DFT results

- interstitial B diffusion along the (101) twin boundary in C54-type TiSi2, a shortest, c longest: DFT (PBEsol) (remark: not checked against measurements) defect segregation energy with respect to bulk TiSi2 (negative = bound) 0.20 eV